Computed values

Task: estimate the r2SCAN+rVV10 result for an MFM capacitor at 0 V (ferroelectric: Pca21 ZrO2 (111), both electrodes: V (111)) (6 cation layers in the film, V (bcc, Im-3m) strained to the film's in-plane lattice, sharp-interface monodomain model, P defined with respect to cubic fluorite) (remark: not checked against measurements).
Answer: minimum principal strain of the electrode matched to the film (tensile positive) -1.7 % and algebraically larger principal strain of the electrode made commensurate with the film (compression negative) 0.9 %

Task: estimate the ωB97M-V//ωB97X-D3(BJ) result for the gas-phase ligand exchange BBr3 + Al(N(CH3)2)3 → BBr2N(CH3)2 + Al(N(CH3)2)2Br.
Answer: Eckart κ(T) for the highest transition state at T = 100 °C 1, Eckart κ(T) for the highest transition state at T = 200 °C 1, Eckart κ(T) for the highest transition state at T = 300 °C 1 and Eckart κ(T) for the highest transition state at T = 400 °C 1

Task: estimate the HSE06 ΔSCF on r2SCAN+rVV10 geometries result for a surface O atom (bonded to Si, and to Ga of the adsorbate; 0.4 Å below the adsorbate-free surface's top heavy atom) beside the adsorbed product of the step O-GaCl2* + Sb(SiMe3)3 → O-GaCl(Sb(SiMe3)2)* + SiMe3Cl (earlier: GaCl3 monomer binds at O-H and loses Cl as HCl) on (101)-oriented α-cristobalite SiO2 with a single-silanol surface concentration of 4.9 × 10¹⁴ cm⁻² (surface concentration Γ = 0.61 nm⁻²) (remark: its lab check passed, but had no case like this; the product may have lower forms; less sure, as electrons probably drifted into a level that the hole pulls down).
Answer: BE(O 1s) relative to E_vac of the surface prior to adsorption (single-line experimental calibration) 536.40 eV and O 1s BE shift from the substrate signal -1.55 eV

Task: estimate the ωB97X-D3(BJ) result for gaseous TiCl3(dmp) (name: trichloro(3-dimethylaminopropyl)titanium).
Answer: charge on the Ti atom from Hirshfeld population analysis (HPA) 0.39 e, Hirshfeld q_min(Cl) -0.20 e, highest q_Hirshfeld among the Cl atoms -0.17 e and Hirshfeld charge on the 3-dimethylaminopropyl ligand 0.17 e

Q: What does harmonic transition-state theory on optB88-vdW//rev-vdW-DF2 give for the dissociation of adsorbed Rh(C2H4)2 into adsorbed Rh(C2H4) and C2H4 on the Al/Rh-terminated RhAl(110) surface bearing 5.9 AlCl per nm² (1.01 nm² of surface per periodic cell) (remark: the same calculation in rev-vdW-DF2 missed its lab check on clean surfaces' barriers; the barrier may be too high, as the path starts above the reactants' lowest state; the layer rearranges into a higher form than its reference, and a lower one may exist; the barrier may be too low, as DFT didn't follow the whole path)?
A: The log10 kf(200 °C) in s⁻¹ is -14.2, the log10 kf(300 °C) in s⁻¹ is -9.4 and the log10 kf(400 °C) in s⁻¹ is -6.0.

Task: estimate the B3LYP-D4/C-PCM result for the first intermediate in the aqueous oxidation of the Ge-Ge bond of GeH(OH)2-GeH3 (a cluster model of germanium) by H2SO5 (3 further explicit waters, etchant at 1 mol/L, its parts already together, multistep oxidation; at this point: adduct).
Answer: Ge–Ge distance to the leaving group 2.440 Å

Q: What does HISS give for a nitrogen-on-oxygen substitution in magnesia (MgO) in Fm-3m, #225 (net magnetization 1 μB (q = +4), 0 μB (q = +3)) (remark: it has rearranged away from the named sites; an unsure charge correction; this method missed its lab check)?
A: The transition level ε(4+/3+) measured from the VBM is 0.76 eV and the transition level ε(4+/3+) measured down from the CBM is 7.05 eV.

Task: estimate the RPBE//rev-vdW-DF2 result for the reaction Co(Me-amd)2* → Co(CH3NC(CH3)NCH2)(Me-amd)* + H* on Co/Si-terminated CoSi(100) precovered with 5.1 CH3 per nm² (1.56 nm² cell, Me-amd: N,N'-dimethylacetamidinate).
Answer: energy of the activated complex relative to the reactant in the gas phase 1.78 eV